DFT-r2SCAN gives CrNiSi (chromium nickel silicide) in Pnma a net magnetization of 0.0 μB/atom.
DFT-r2SCAN gives Sc3Ti5N8 (scandium titanium nitride) in R-3m a net magnetization of 0.0 μB/atom.